First-principles data

InGaZnO$_4$ in the amorphous state, O atom (bonded to 1 Ga and 2 Zn; 3.88 Å from the defect) at an O vacancy holding one H (charge -1; as H on metal; the missing O was bonded to 1 In and 3 Zn; nearest metals In at 1.4 Å, Zn at 2.2 Å, Zn at 2.4 Å, Zn at 3.0 Å and In at 3.2 Å) by HSE06 on r2SCAN geometries (remark: such values missed their lab check; a learned potential made the glass; metals trap two of the electrons, and in HSE06 such forms are almost never as stable as charge +1; includes a lasting rearrangement of the glass) -> quadrupole coupling C_Q of ¹⁷O 4.93 MHz
ZrO$_2$ (polar orthorhombic Pca2₁) doped with In on 6.25% of the cation sublattice and charge-balanced by vacancies on 1.56% of O sites, (111) film at 0% biaxial strain, one quasi-random Zr30In2O63 cell by r2SCAN+rVV10 -> volume per cation site 34.07 Å³, mean polar displacement of the anions from their fluorite sites 0.267 Å, mean in-plane stress (positive if tensile) 0.1 GPa
MgO (magnesium oxide), palladium interstitial defect by HSE06 hybrid DFT (remark: a lower state may be missing; this method missed its lab check on levels) -> emission width at 300 K (electron capture at charge +1) 0.75 eV
bare Pt(111), one impact of a neutral 6.8 eV Xe atom, incident at 45° from the normal, on a line that passes 1.71 Å from Pt at the top and 0.47 Å from Pt at the top, slab at 0 K by r2SCAN molecular dynamics (remark: not checked against measurements; one trajectory, not a mean) -> number of the slab's bonds left broken 0.00
c-indium oxide, substitutional ruthenium on the indium site, charge +2, spin 3/2, on the In site with 6 O at a mean 2.18 Å, about S6 symmetry, nucleus: O with 1 Ru at 1.96 Å and 3 In at 2.24 to 2.33 Å, 1.96 Å from the atom with the most spin, mean of 6 alike by PBEsol on HSE06 geometries -> isotropic ¹⁷O hyperfine coupling a -1.62 MHz, axial ¹⁷O hyperfine coupling b (A∥ = a + 2b) 3.18 MHz, quadrupole coupling eQVzz/h of ¹⁷O -3.08 MHz, net spin on the atom (in its Voronoi cell) 0.116 electrons
Ru(cymene)(chd) adsorbed on Ru(0001) precovered with 0.6 cymene per nm², 1.59 nm² cell, chd: 1,3-cyclohexadiene, cymene: p-cymene by RPBE//rev-vdW-DF2 (remark: the same calculation in rev-vdW-DF2 missed its lab check on clean surfaces) -> adsorption energy (negative if bound) 1.58 eV, change in adsorption energy from the clean surface (positive if weaker) 0.55 eV
hydroxylated wurtzite ZnO(0001) with 5.6 nm⁻² bridging OH, dosed to an adsorbed HF coverage of 0.9 nm⁻², 1.08 nm² cell by r2SCAN+rVV10 (remark: a rebuilt layer, which a real surface needn't reach; the polar slab has an unscreened field) -> mean Bader charge before the modification (surface O bonded to 1 H of the added atoms) -1.25 e, mean Bader charge after the modification (surface O bonded to 1 H of the added atoms) -1.27 e, mean length of the intact back bonds to Zn before the modification (surface O bonded to 1 H of the added atoms) 2.089 Å, mean length of the intact back bonds to Zn after the modification (surface O bonded to 1 H of the added atoms) 2.019 Å
HfAl (space group Cmcm), jump of one host Hf atom into a neighboring Hf vacancy, 3.25 Å jump with fractional vector 1, 0, 0 by RPBE (remark: not checked against measurements) -> energy barrier 2.31 eV
AlF3 adsorbed on Mo(111) by r2SCAN+rVV10//rev-vdW-DF2 (remark: the same calculation in rev-vdW-DF2 missed its lab check on binding energies) -> harmonic free energy of adsorption at 10 Pa (200 °C) -2.53 eV, harmonic free energy of adsorption at 10 Pa (300 °C) -2.27 eV, harmonic free energy of adsorption at 10 Pa (400 °C) -2.01 eV
a-InZnO (In:Zn = 2:1), O atom (of a hydroxyl; neighbours Zn at 2.08 Å (which has 5 O), In at 2.24 Å (5 O), Zn at 2.26 Å (5 O); H at 0.980 Å; 0.98 Å from the defect) at interstitial H (charge -1; as a hydroxyl; nearest metals Zn at 2.5 Å, Zn at 2.6 Å, In at 2.6 Å, In at 2.6 Å and In at 2.8 Å) by HSE06 on r2SCAN geometries (remark: such values missed their lab check; a learned potential made the glass; it may ionize in a larger cell; metals trap two of the electrons, and in HSE06 such forms are almost never as stable as charge +1; includes a lasting rearrangement of the glass) -> quadrupole coupling C_Q of ¹⁷O -4.88 MHz, field-gradient asymmetry η 0.55
dissociative electron attachment to gas-phase GeF$_2$(NH$_2$) forming NH$_2$⁻ and GeF$_2$ by B2GP-PLYP-D3(BJ)//ωB97X-D3(BJ) (remark: not checked against measurements) -> thermochemical threshold energy at 0 K 0.71 eV
V_O+H complex in a-InGaO with In:Ga = 3:1, mean over 3 sites with 1 In + 2 Ga around the site by HSE06 hybrid DFT (remark: a learned potential made the glass; not checked against measurements) -> reaction energy per H of filling the vacancy from H2 gas (negative if favourable) (charge 0 when empty and +1 when filled, Fermi level at the conduction band minimum) -0.44 eV, reaction energy per H of filling the vacancy from H2 gas (negative if favourable) (charge +2 when empty and +1 when filled, Fermi level at the conduction band minimum) 0.14 eV
Ge (germanium) (space group Fd$\bar{3}$m), Fe interstitial at the (111) CTB, charge 0 by PBEsol on rescaled r2SCAN geometries (VASP) (remark: not checked against measurements) -> segregation energy (on the lowest site in the fault, negative if bound) -0.173 eV
SrNi$_5$P$_3$ (space group Cmcm), r2SCAN structure, axes a < c < b by DFT (PBEsol) -> ballistic conductance per area (across the (111) plane) 0.417 ×10¹⁵ S/m²
N on O's site with added F near the interface of amorphous SiO2 on amorphous InGaZnO4 (model 2), 6.4 Å into the amorphous InGaZnO4 from interface 1 by HISS (remark: one site in one model; a metastable level in HSE06; includes a wider rearrangement of the stack; its depth differs with its charge; the same calculation in HSE06 missed its lab check) -> transition level above valence band of amorphous InGaZnO4 (0/-1) 2.42 eV
gas-phase reaction Si(OMe)3(OiPr) → Si(OMe)3 + OiPr by ωB97M-V//PBE0-D3(BJ) (remark: not checked against measurements) -> bond dissociation enthalpy at 298 K 531.6 kJ/mol, Gibbs energy of reaction at 298 K and 1 bar 474 kJ/mol, Gibbs energy of reaction at 500 K and 1 bar 432 kJ/mol, Gibbs energy of reaction at 700 K and 1 bar 391 kJ/mol